DFT results

1. CsTlO$_{2}$ in No. 194: HSE06+D3 magnetic moment per atom 0.00 μ_B/atom
2. Cr$_{5}$BS$_{8}$ in No. 216: r²SCAN magnetic moment per atom 0.00 μ_B/atom
3. Ba$_{2}$BiScO$_{6}$ in No. 12: GGA-PBE magnetic moment per atom 0.00 μ_B/atom
4. ScPt$_{2}$Be in No. 62: GGA-PBE magnetic moment per atom 0.00 μ_B/atom
5. Cu5Al in P-62m: r²SCAN magnetic moment per atom 0.00 μ_B/atom
6. NbRuSi in No. 46: GGA-PBE magnetic moment per atom 0.00 μ_B/atom
7. UCo3 in Pm-3m: r²SCAN magnetic moment per atom 0.17 μ_B/atom
8. GaMo$_{4}$Se$_{8}$ in No. 44: GGA-PBE magnetic moment per atom 0.08 μ_B/atom
9. BaSnN$_{2}$ in No. 166: r²SCAN magnetic moment per atom 0.00 μ_B/atom
10. TiCo$_{2}$Ni in No. 63: r²SCAN magnetic moment per atom 0.57 μ_B/atom
11. Si$_{3}$As$_{2}$P in No. 10: r²SCAN magnetic moment per atom 0.00 μ_B/atom
12. FeTiO4 in I41md: r²SCAN+U magnetic moment per atom 0.67 μ_B/atom
13. Cs$_{3}$FeCl$_{5}$ in No. 140: r²SCAN+U+rVV10 (remark: the magnetic order is undecided) magnetic moment per atom 0.44 μ_B/atom
14. RuReO$_{4}$ in No. 12: r²SCAN magnetic moment per atom 0.13 μ_B/atom
15. CaIn$_{2}$S$_{4}$ in No. 166: r²SCAN+rVV10 magnetic moment per atom 0.00 μ_B/atom
16. MnRuIr in No. 123: r²SCAN magnetic moment per atom 0.00 μ_B/atom